Simulation summary

When a neutral Nb vacancy in ilmenite-type LiNbO3 (R-3) (40-atom cell, from the pure elements) is calculated with GGA-PBEsol (remark: doubtful: it includes the strain energy of another functional's geometry), the defect formation energy is 16.6 eV.

When the neutral O interstitial in selenium monosulfide (SeS) (P2) (Se-rich environment, 24 atoms per supercell) is calculated with LDA (remark: doubtful: it includes the strain energy of another functional's geometry), the defect formation energy is -1.1 eV.

When a neutral O vacancy (next to 1 O, 2 Si and 1 Sn) in SnSi3O8 (Cmmm) (24-atom cell, from the pure elements) is calculated with r²SCAN (remark: doubtful: it includes the strain energy of another functional's geometry), the defect formation energy is 4.3 eV.

When a neutral C-on-Si antisite defect in Si4GeC3 (P-43m) (pure-element reservoirs, 32-atom supercell) is calculated with PET-OMAD-S (machine-learned potential), the defect formation energy is 3.1 eV.

When a neutral Cs vacancy defect in hexagonal cesium magnesium trichloride (P6_3/mmc) (pure-element reservoirs, 30-atom supercell) is calculated with SevenNet-l3i5 (machine-learned potential), the defect formation energy is 4.0 eV.

We ran PET-OMat-S (machine-learned potential) on a neutral Rb vacancy defect (site 3 of 3) in Rb2Zr3OF12 (R-3m) (pure-element reservoirs, 36-atom supercell) and found that its defect formation energy is 5.5 eV.

We ran r²SCAN on a neutral W vacancy defect in intermetallic NbWMo2 (Cmm2) (pure-element reservoirs, 36-atom supercell) (remark: doubtful: it includes the strain energy of another functional's geometry) and found that its defect formation energy is 4.2 eV.

We ran LAK on a neutral Se vacancy defect (site 1 of 2) in Zn3S2Se (P3m1) (pure-element reservoirs, 36-atom supercell) (remark: doubtful: it includes the strain energy of another functional's geometry) and found that its defect formation energy is 3.2 eV.